1. hydrogen interstitial close to the amorphous La2O3/amorphous SiO2 interface, distance to interface 1 = 5.5 Å, in a-La2O3, local coordination 1 La + 1 O at q = +2, 4 La at q = -1: r2SCAN meta-GGA (remark: one site in one model; shallow levels aren't counted; includes a wider rearrangement of the stack; its depth differs with its charge) thermodynamically stable charge state with EF at the valence band maximum of amorphous La2O3 1 e, most stable charge state when EF lies at the CBM of a-La2O3 -1 e